Q: What does LAK on r²SCAN geometries give for the metal atom (of those within 4 Å) whose 1s level changes most at an O vacancy (charge +2) in amorphous In-Zn oxide (In:Zn = 1:3) (remark: such values missed their lab check; a learned potential made the glass; some sites include a lasting rearrangement of the glass)?
A: The size of the quadrupole coupling C_Q of ⁶⁷Zn (mean over 31 sites where that is Zn) is 42.2 MHz, the size of the quadrupole coupling C_Q of ⁶⁷Zn (lowest of 31 sites where that is Zn) is 14.8 MHz, the size of the quadrupole coupling C_Q of ⁶⁷Zn (highest of 31 sites where that is Zn) is 64.1 MHz, the scatter (1σ) of the size of the quadrupole coupling C_Q of ⁶⁷Zn (over 31 sites where that is Zn) is 16.1 MHz, the size of the quadrupole coupling C_Q of ⁶⁷Zn (mean over the 18 sites where it's bonded to 3 O) is 54.8 MHz and the size of the quadrupole coupling C_Q of ⁶⁷Zn (mean over the 13 sites where it's bonded to 4 O) is 24.7 MHz.

Q: What does DFT (r2SCAN) give for the nearest metal to an H on metal at interstitial H (charge -1) in amorphous In-Ga-Zn oxide (In:Ga:Zn = 3:1:1) (remark: such values missed their lab check; a learned potential made the glass; some sites include a lasting rearrangement of the glass; most sites probably have a lower form)?
A: The size of the quadrupole coupling C_Q of ⁶⁷Zn (mean over 11 sites where that is Zn) is 16.3 MHz, the size of the quadrupole coupling C_Q of ⁶⁷Zn (lowest of 11 sites where that is Zn) is 9.6 MHz, the size of the quadrupole coupling C_Q of ⁶⁷Zn (highest of 11 sites where that is Zn) is 23.7 MHz, the scatter (1σ) of the size of the quadrupole coupling C_Q of ⁶⁷Zn (over 11 sites where that is Zn) is 4.9 MHz, the size of the quadrupole coupling C_Q of ⁶⁷Zn (mean over the 7 sites where it's bonded to 3 O and 1 H) is 15.8 MHz and the size of the quadrupole coupling C_Q of ⁶⁷Zn (mean over the 4 sites where it's bonded to 4 O and 1 H) is 17.3 MHz.

Task: estimate the DFT (r2SCAN) result for a metal with a share of the trapped electrons at interstitial H (charge -1; with two electrons trapped on metals) in amorphous In-Ga-Zn-O (In:Ga:Zn = 1:4:1) (remark: such values missed their lab check; a learned potential made the glass; some sites may ionize in a larger cell; some sites include a lasting rearrangement of the glass; most sites are probably less stable than at charge +1).
Answer: size of the quadrupole coupling C_Q of ⁶⁷Zn (mean over 6 sites where that is Zn) 17.8 MHz, size of the quadrupole coupling C_Q of ⁶⁷Zn (lowest of 6 sites where that is Zn) 7.8 MHz, size of the quadrupole coupling C_Q of ⁶⁷Zn (highest of 6 sites where that is Zn) 25.3 MHz and scatter (1σ) of the size of the quadrupole coupling C_Q of ⁶⁷Zn (over 6 sites where that is Zn) 7.2 MHz

Task: estimate the HSE06 on r²SCAN geometries result for the nearest metal to an H on metal at interstitial H (charge -1) in amorphous In-Zn oxide (In:Zn = 2:1) (remark: such values missed their lab check; a learned potential made the glass; some sites may ionize in a larger cell; some sites include a lasting rearrangement of the glass; most sites probably have a lower form).
Answer: size of the quadrupole coupling C_Q of ⁶⁷Zn (mean over 16 sites where that is Zn) 19.7 MHz, size of the quadrupole coupling C_Q of ⁶⁷Zn (lowest of 16 sites where that is Zn) 9.8 MHz, size of the quadrupole coupling C_Q of ⁶⁷Zn (highest of 16 sites where that is Zn) 27.5 MHz, scatter (1σ) of the size of the quadrupole coupling C_Q of ⁶⁷Zn (over 16 sites where that is Zn) 4.4 MHz, size of the quadrupole coupling C_Q of ⁶⁷Zn (mean over the 11 sites where it's bonded to 3 O and 1 H) 20.1 MHz and size of the quadrupole coupling C_Q of ⁶⁷Zn (mean over the 4 sites where it's bonded to 4 O and 1 H) 18.0 MHz

Q: What does HSE06 on r²SCAN geometries give for a metal with a share of the trapped electrons at an O vacancy holding one H (charge -1; with two electrons trapped on metals) in amorphous Ga-Zn-O with Ga:Zn = 1:1 (remark: such values missed their lab check; a learned potential made the glass; some sites may ionize in a larger cell; some sites aren't minima in HSE06; some sites include a lasting rearrangement of the glass)?
A: The size of the quadrupole coupling C_Q of ⁶⁷Zn (mean over 23 sites where that is Zn) is 29.3 MHz, the size of the quadrupole coupling C_Q of ⁶⁷Zn (lowest of 23 sites where that is Zn) is 15.0 MHz, the size of the quadrupole coupling C_Q of ⁶⁷Zn (highest of 23 sites where that is Zn) is 56.6 MHz, the scatter (1σ) of the size of the quadrupole coupling C_Q of ⁶⁷Zn (over 23 sites where that is Zn) is 10.8 MHz, the size of the quadrupole coupling C_Q of ⁶⁷Zn (mean over the 4 sites where it's bonded to 2 O) is 46.0 MHz and the size of the quadrupole coupling C_Q of ⁶⁷Zn (mean over the 18 sites where it's bonded to 3 O) is 25.0 MHz.